When the yttrium gallium zirconium oxide Y<sub>3</sub>Ga<sub>5</sub>ZrO<sub>14</sub> in P321 is calculated with r²SCAN, the K/μ is 4.26, the v<sub>l</sub> is 5.90 km/s, the shear sound velocity is 2.50 km/s, the Debye-averaged speed of sound is 2.82 km/s, the Debye temperature (Θ<sub>D</sub>) is 364 K and the κ<sub>min</sub> is 1.1 W m-1 K-1.

We ran r²SCAN on the 155Gd Mössbauer spectrum of intermetallic LaGd<sub>2</sub>Mg<sub>3</sub>Ir<sub>3</sub> in Amm2 and found that its δ(Gd) relative to the SmPd<sub>3</sub> source is 0.13 mm/s, its signed quadrupole coupling constant (QCC) of Gd is -2.18 mm/s, its EFG tensor eigenvalue V<sub>zz</sub> for Gd is -4.96 ×10²¹ V/m² and its asymmetry parameter of the electric field gradient at Gd is 0.84.

When Ta2Mo2O11 in R-3m is calculated with r2SCAN+rVV10, the modulus of rigidity (G) is 28.7 GPa, the Young's modulus is 73.3 GPa, the transverse contraction ratio is 0.28, the mass per unit volume is 5.30 g/cm³, the bulk modulus of elasticity is 37.3 GPa and the elastic anisotropy (universal index) is 2.4.

When SrEuH<sub>2</sub>Cl<sub>2</sub> in P4mm is calculated with r²SCAN, the magnetic moment at the Eu site is 6.73 Bohr magnetons.

We ran r²SCAN on the lanthanum lutetium nickel silicide LaLuNi<sub>2</sub>Si<sub>4</sub> in Amm2 and found that its Lu NQCC (absolute value) is 407 MHz and its Lu NQR frequency ν<sub>NQR</sub> (highest line) is 85.5 MHz.

When Tl<sub>2</sub>P<sub>2</sub>S<sub>6</sub> in Immm is calculated with r²SCAN, the modulus of rigidity (G) is 9.2 GPa, the Young's modulus is 23.0 GPa, the transverse contraction ratio is 0.26, the mass per unit volume is 4.30 g/cm³, the bulk modulus of elasticity is 15.2 GPa and the elastic anisotropy (universal index) is 0.66.

We ran r²SCAN on γ-BiB<sub>3</sub>O<sub>6</sub> in P2<sub>1</sub>/c and found that its O 2p electron count per atom (filled states) is 4.9 and its centre of gravity of the occupied O 2p states with respect to the top of the valence band is -3.52 eV.

We ran r²SCAN on the lead chromium sulfide PbCr<sub>4</sub>S<sub>8</sub> in C2/m and found that its volume is 22 A^3/atom.

We ran r²SCAN on intermetallic Zr<sub>2</sub>Ni<sub>3</sub>Pt<sub>3</sub> in Pmmm and found that its ΔH<sub>f</sub> is -0.8 eV/atom.

When the sodium lanthanum bismuth sulfide Na<sub>4</sub>La<sub>3</sub>BiS<sub>8</sub> in R-3m is calculated with HSE, the calculated band gap including spin-orbit coupling is 2.77 eV.

We ran r²SCAN on intermetallic YAu<sub>2</sub>Zn<sub>9</sub> in I4<sub>1</sub>/amd and found that its Y 4d contribution to N(E<sub>F</sub>) in states per eV per Y atom is 0.81, its Au 5d contribution to N(E<sub>F</sub>) in states per eV per Au atom is 0.049 and its Zn 3d contribution to N(E<sub>F</sub>) in states per eV per Zn atom is 0.005.

We ran r²SCAN on KBi(NO<sub>3</sub>)Cl<sub>3</sub> in P2<sub>1</sub>/c and found that its elastic stiffness C44 is 10.4 GPa, its elastic stiffness C55 is 6.6 GPa, its elastic stiffness C66 is 10.1 GPa, its elastic stiffness C15 is 2.9 GPa, its elastic stiffness C25 is -0.5 GPa and its elastic stiffness C35 is -0.2 GPa.

We ran r2SCAN+U on NaCr(CO<sub>3</sub>)(SO<sub>4</sub>) in P2<sub>1</sub> and found that its O 2p electron count per atom (filled states) is 4.8 and its centre of gravity of the occupied O 2p states with respect to the top of the valence band is -3.55 eV.

When K<sub>2</sub>LiV<sub>5</sub>O<sub>14</sub>·5H<sub>2</sub>O in P-1 is calculated with r2SCAN shifted to the HSE06 gap, the long-wavelength refractive index is 1.97, the high-frequency dielectric constant is 3.90, the refractive index at a wavelength of 589 nm is 2.05, the optical anisotropy Δn in the long-wavelength limit is 0.034, the Δn at 589 nm is 0.042 and the Abbe no. is 17.

When (NH4)2Zn5(HPO3)6·4H2O in P-1 is calculated with r2SCAN+rVV10, the m<sub>e</sub>* along [01−1] is 0.82 m₀, the m<sub>e</sub>* at 4° from [011] is 1.0 m₀ and the m<sub>e</sub>* at 2° from the (100) plane normal is 20 m₀.

We ran r²SCAN on AgTaTeO<sub>6</sub> in P-31c and found that its ΔH<sub>f</sub> is -1.6 eV/atom.